DFT results

- BiRuSc4 (C2/c): r²SCAN (remark: elastically unstable) density 5.73 g/cm³
- GeLa6Sn2 (Amm2): r²SCAN density 6.51 g/cm³
- La7Co2Zn2 (Cmmm): r²SCAN density 6.37 g/cm³
- Ag2Te2O7 (Imma): r²SCAN density 6.84 g/cm³
- MoSe2 (P-6m2): r2SCAN+rVV10 density 6.61 g/cm³; vs experiment: MoSe2 (2H, P63/mmc): density = 6.9 g/cm³
- GaMnNi2 (Fm-3m): r²SCAN (remark: elastically unstable) density 8.37 g/cm³; vs experiment: density = 8.1 g/cm³ (cubic austenite, single crystal, composition close to stoichiometric)
- AsAuMnO (P4/nmm): r²SCAN (remark: elastically unstable) density 7.65 g/cm³
- NbPtV2 (Ama2): r²SCAN density 10.7 g/cm³
- BaCuS2TeY (Cmcm): r2SCAN+rVV10 (remark: elastically unstable) density 4.95 g/cm³
- InSb2Te4 (Cmcm): r2SCAN+rVV10 density 6.44 g/cm³
- Fe3Ni4 (I4/mmm): r²SCAN (remark: elastically unstable) density 8.53 g/cm³
- Pd3ScSn (Cmcm): r²SCAN density 9.49 g/cm³